First-principles data

Cl-modified GaAs(110) (1.5 Cl nm⁻² added to the bare surface), recoil ejection of AsCl from the surface, 1.35 nm² cell, 0 K, one simulation of a 6.19 eV kick along the outward normal to the whole AsCl unit, which is anchored by 3 As-Ga bonds and whose As sits 1.99 Å below the top atom by r2SCAN molecular dynamics => rise of the AsCl (at 201.25 fs) 3.51 Å, rise of the AsCl (at 277.16 fs) 4.00 Å